DFT results

At the HSE06 on r2SCAN+rVV10 geometries level, a bilayer of ZrSSe (Se-Zr-S from the bottom) on SnSe2 in AbC BcA stacking (sites lettered from the bottom, anions in capitals, strained to a common lattice) (remark: not checked against measurements) shows a VB maximum at 0.22 of the Γ-to-M segment (upper vacuum level set to zero) of -6.304 eV, a layer-resolved VBM weight (layer 1, numbered bottom to top) of 99 %, a layer-resolved VBM weight (layer 2, numbered bottom to top) of 1 %, a M-point conduction-band minimum (CBM) measured from the upper-surface vacuum level of -5.001 eV, a layer-resolved CBM weight (layer 1, numbered bottom to top) of 48 % and a layer-resolved CBM weight (layer 2, numbered bottom to top) of 52 %.
At the optB86b-vdW level, a two-layer SnSSe on SnS₂ heterostructure in the AbC AcB stacking, with Se-Sn-S sequence from the bottom in the top layer (sites lettered from the bottom, anions in capitals, strained to a common lattice) (remark: not checked against measurements) shows an E_VBM − E_vac (top side) of -6.337 eV and a conduction band minimum relative to the top vacuum level of -5.716 eV.
According to PBEsol with spin-orbit coupling, a CuInP₂S₆-type CuInP₂Se₆ monolayer (at +1% biaxial strain, relaxed from a polar start, dipole pointing up) (remark: not checked against measurements) has a valence band edge Ev at the zone centre relative to the vacuum above the top surface of -5.393 eV and an EC(Γ) − E_vac,top of -4.484 eV.
At the DFT (LDA) level, 2D HfOI₂ (monolayer, NbOI₂ prototype) (relaxed from a polar start) (remark: not checked against measurements; it has no polar well) shows an E_VBM − E_vac (top side) of -5.732 eV and a conduction band minimum relative to the top vacuum level of -4.728 eV.
At the optB86b-vdW level, a bilayer of α-In2Se3-type Ga2Te3 (fourfold side down) in AbBcA BaAcB stacking (sites lettered from the bottom, anions in capitals) (remark: not checked against measurements; rough, as the gap is nearly or fully closed; a layer's own planes slip at some shifts, so it may keep its form only by symmetry) shows an E_VBM − E_vac (top side) of -5.236 eV and a conduction band minimum relative to the top vacuum level of -5.296 eV.
At the rev-vdW-DF2 with spin-orbit coupling level, an AbC AbC-stacked parallel bilayer of ZnI₂ with the CdI₂ layer structure (sites lettered from the bottom, anions in capitals) (remark: not checked against measurements) shows a valence band edge Ev at the zone centre relative to the vacuum above the top surface of -5.871 eV, a layer-resolved VBM weight (layer 1, numbered bottom to top) of 50 %, a layer-resolved VBM weight (layer 2, numbered bottom to top) of 50 %, a M-point conduction-band minimum (CBM) measured from the upper-surface vacuum level of -4.319 eV, a layer-resolved CBM weight (layer 1, numbered bottom to top) of 50 % and a layer-resolved CBM weight (layer 2, numbered bottom to top) of 50 %.
According to DFT (LDA), a 4-layer stack of MoSi2N4 in AbBcBbA CaAbAaC AbBcBbA BcCaCcB stacking (sites lettered from the bottom, anions in capitals) (remark: not checked against measurements) has an E_VBM − E_vac (top side) of -5.251 eV and a conduction band minimum relative to the top vacuum level of -3.813 eV.
According to rev-vdW-DF2, a 180°-rotated stack of CdI₂-type monolayer ZnBr₂ on monolayer ZrS₂ with AbC AcB registry (sites lettered from the bottom, anions in capitals, strained to a common lattice) (remark: not checked against measurements) has an E_VBM − E_vac (top side) of -6.545 eV and a conduction band minimum relative to the top vacuum level of -5.333 eV.